Simulation summary

## BaPbSr2Hf2S8 (Amm2)
PET-OMat-S (machine-learned potential) results
remark: doubtful: the cell and its end members may not have kept one structure
excess enthalpy over a mechanical mixture of Cmmm BaSrHfS4 and Cmmm PbSrHfS4: -2.773 meV atom⁻¹